Calculated properties

1. a-InGaZnO4 (low density, 5.53 g/cc), O atom (bonded to 2 In and 2 Zn at 2.00 to 2.35 Å), quenched, defect-free, sample ID 1: HSE06 on r2SCAN geometries (remark: such values missed their lab check; a learned potential made the glass; the sign means little, as η is near 1) nuclear quadrupole coupling constant C_Q of ¹⁷O 2.18 MHz